| Formula | Space group | Theory | Result |
|---|---|---|---|
| Sc$_4$CNO$_2$ | I4/mmm | GGA-PBEsol | elastic tensor component C$_{33}$ 434.8 GPa; elastic tensor component C$_{44}$ 144.9 GPa; Poisson's ratio (Hill) 0.193; longitudinal sound velocity v$_l$ (polycrystalline) 9.490 km/s; polycrystalline transverse sound velocity 5.852 km/s; θ$_D$ from the mean sound velocity 858.8 K |
| Zr$_6$CO$_5$ | P4/mmm | GGA-PBEsol | elastic tensor component C$_{33}$ 260.2 GPa; elastic tensor component C$_{44}$ 76.96 GPa; Poisson's ratio (Hill) 0.264; longitudinal sound velocity v$_l$ (polycrystalline) 6.856 km/s; polycrystalline transverse sound velocity 3.881 km/s; θ$_D$ from the mean sound velocity 552.0 K |
| Ba$_2$RuRhGe$_2$ | P$\bar{4}$m2 | GGA-PBEsol | elastic tensor component C$_{33}$ 15.44 GPa; elastic tensor component C$_{44}$ 12.05 GPa; Poisson's ratio (Hill) 0.206; longitudinal sound velocity v$_l$ (polycrystalline) 2.948 km/s; polycrystalline transverse sound velocity 1.794 km/s; θ$_D$ from the mean sound velocity 200.4 K |
| AgNa2YCl6 | R3 | r²SCAN | elastic tensor component C$_{33}$ 38.93 GPa; elastic tensor component C$_{44}$ 8.53 GPa; Poisson's ratio (Hill) 0.366; longitudinal sound velocity v$_l$ (polycrystalline) 3.656 km/s; polycrystalline transverse sound velocity 1.679 km/s; θ$_D$ from the mean sound velocity 191.1 K |
| VNb$_2$CN$_2$ | I4/mmm | GGA-PBEsol | elastic tensor component C$_{33}$ 391.1 GPa; elastic tensor component C$_{44}$ 113.1 GPa; Poisson's ratio (Hill) 0.258; longitudinal sound velocity v$_l$ (polycrystalline) 7.943 km/s; polycrystalline transverse sound velocity 4.537 km/s; θ$_D$ from the mean sound velocity 693.7 K |
| La$_2$CdCuSi$_2$ | P$\bar{6}$m2 | GGA-PBEsol | elastic tensor component C$_{33}$ 80.01 GPa; elastic tensor component C$_{44}$ 41.95 GPa; Drude plasma energy ħω_p averaged over directions 2.549 eV; in-plane Drude plasma frequency 2.737 eV; product of resistivity and electron mean free path, averaged over directions 18.87 10⁻¹⁶ Ω m²; basal-plane resistivity scaling figure of merit (ρ$_{0λ}$) 18.01 10⁻¹⁶ Ω m² |
| Hf$_3$S$_3$SeTe$_2$ | P31m | optB88-vdW | elastic tensor component C$_{33}$ 37.37 GPa; elastic tensor component C$_{44}$ 9.96 GPa; Poisson's ratio (Hill) 0.233 |
| MgPt2Ga | P4/mmm | HSE | elastic tensor component C$_{33}$ 240.8 GPa; elastic tensor component C$_{44}$ 73.03 GPa; Poisson's ratio (Hill) 0.307; longitudinal sound velocity v$_l$ (polycrystalline) 4.466 km/s; polycrystalline transverse sound velocity 2.357 km/s; θ$_D$ from the mean sound velocity 318.7 K |
| Nb4WMo3 | P4/mmm | GGA-PBEsol | elastic tensor component C$_{33}$ 404.4 GPa; elastic tensor component C$_{44}$ 64.89 GPa; Poisson's ratio (Hill) 0.338; longitudinal sound velocity v$_l$ (polycrystalline) 5.732 km/s; polycrystalline transverse sound velocity 2.838 km/s; θ$_D$ from the mean sound velocity 373.7 K |
| Ta$_5$Re | P4/mmm | GGA-PBEsol | elastic tensor component C$_{33}$ 321.4 GPa; elastic tensor component C$_{44}$ 103.8 GPa; Poisson's ratio (Hill) 0.322; longitudinal sound velocity v$_l$ (polycrystalline) 4.505 km/s; polycrystalline transverse sound velocity 2.307 km/s; θ$_D$ from the mean sound velocity 299.0 K |
| ordered Hf$_{0.25}$Zr$_{0.25}$Ti$_{0.5}$N | I4/mmm | GGA-PBEsol | elastic tensor component C$_{33}$ 626.0 GPa; elastic tensor component C$_{44}$ 141.6 GPa; Poisson's ratio (Hill) 0.236; longitudinal sound velocity v$_l$ (polycrystalline) 7.944 km/s; polycrystalline transverse sound velocity 4.669 km/s; θ$_D$ from the mean sound velocity 701.7 K |
| In$_3$Ga$_3$P$_5$As | P3m1 | GGA-PBEsol | elastic tensor component C$_{33}$ 145.2 GPa; elastic tensor component C$_{44}$ 32.46 GPa; Poisson's ratio (Hill) 0.275; empirically predicted hardness H$_V$ 5.663 GPa; longitudinal sound velocity v$_l$ (polycrystalline) 5.078 km/s; polycrystalline transverse sound velocity 2.829 km/s |